DFT results

r2SCAN+rVV10 run on Mg2HfBr6 (magnesium hafnium bromide) (space group P3m1) finished: first-step mass loss due to Br release = 11.3 %
r2SCAN+rVV10 run on CsZnBr3 (space group Pm-3m) finished: first-step mass loss due to Br release = 18.2 %
r2SCAN+rVV10 run on double perovskite Cs2NaBiBr6 finished: first-step mass loss due to Br release = 8.2 %